## Sn4Si4C5Ge3 in Pm, neutral Sn vacancy (site 1 of 4), 32-atom cell
PBEsol results
density of states within about 0.4 eV of the Fermi energy: 0.184 states/eV per atom

## Ti3IrSi4 in Pm
PET-MAD-S 1.6 (machine-learned potential) results
E_f: -0.7 eV atom⁻¹

## TaW2MoN4(11-20) surface in P3m1, 5.7 Å thick layer
PBE results
average nearest-neighbor distance ⟨dNN⟩: 2.078 angstrom
distance between the top and bottom atomic planes of the slab: 4.099 angstrom
shortest nearest-neighbor distance: 2.052 angstrom

## BiSb3Se3Te3 in Pm, two-dimensional crystal, 3 monolayers
PBE+D3 results
remark: doubtful: it includes the strain energy of another functional's geometry
cleavage energy: 0.4 J m⁻²

## PtPb4(001) surface in Ccce, 6.7 Å thick layer
PBEsol results
E_surf: 0.6 J m⁻²

## Ge2Sb2S5 in P-3m1, two-dimensional crystal, 1-layer-thick film
HSE06@PBE results
E_vac − E_VBM: 5.7 eV

## LaLuO3 in P21/m, (010) surface, 7.5 Å film
MACE-MPA-0 (machine-learned potential) results
remark: doubtful: the cells may differ in a second way, such as a distortion that only some of them made, so their differences needn't come from the stated change
E_surf: 1.0 J m⁻²

## Nb2InC MAX phase in P63/mmc, neutral In interstitial, 32-atom cell, from the pure elements
PBE results
remark: doubtful
formation energy: 6.2 eV

## MoSTe in R3m, two-dimensional crystal, 2 monolayers
LDA results
remark: doubtful
work function Φ: 6.0 eV

## TiSiGe in F222, (110) surface, 8.4 Å film
r²SCAN results
remark: doubtful: it includes the strain energy of another functional's geometry
E_surf: 2.0 J m⁻²

## TaMoS3Se in P3m1, Bi on the Ta site (Bi_Ta), site fraction 1/4
LDA results
density of states within about 0.4 eV of the Fermi energy: 0.209 states/eV per atom

## Hf3Zr2S5Te5 in P3m1, Sc on the Zr site (Sc_Zr) (site 1 of 2), 16.7% Sc doping
PBE+D3(BJ) results
density of states within about 0.4 eV of the Fermi energy: 0.249 states/eV per atom

## CuTe2Cl in P21/c, two-dimensional crystal, 2 monolayers
LDA results
calculated lowest direct band-gap energy E_dir: 0.742 eV

## IrGe(010) surface in Pnma, 5.3 Å thick layer
PBEsol results
density of states within about 0.2 eV of the Fermi energy: 0.440 states/eV per atom

## indium monoantimonide (InSb), film with its surfaces parallel to the (110) planes, ~9 Å thick, outermost Sb replaced by As
PBEsol+D3(BJ) results
E_vac − E_VBM: 4.7 eV

## Zn5S4Te in I-4m2
LDA results
bulk modulus B: 78 GPa